First-principles data

Task: estimate the LAK on r²SCAN geometries result for an In atom (bonded to 6 O; 3.93 Å from the defect) at an O vacancy holding two H (charge 0; as two H on metals; the missing O was bonded to 2 In and 2 Ga; nearest metals Ga at 1.8 Å, In at 2.1 Å, Ga at 2.4 Å, In at 2.5 Å and In at 3.6 Å) in amorphous InGaZnO₄ generated with a cooling rate of 270 K/ps (remark: such values missed their lab check, which had only other elements; a learned potential made the glass).
Answer: quadrupole coupling C_Q of ¹¹⁵In 242 MHz